TiMnSrSe₄ (space group Imma, orthorhombic)
functional: LDA
density of electronic states g(E) within roughly 0.4 eV on either side of the Fermi level: 0.284 states/eV per atom
DOS spin polarization near EF: 41.42 %
maximum site-projected spin moment: 4.275 μ_B

ordered In₀.₄Ga₀.₆N (space group R3m, rhombohedral)
functional: PW91
E_form: -0.33 eV/atom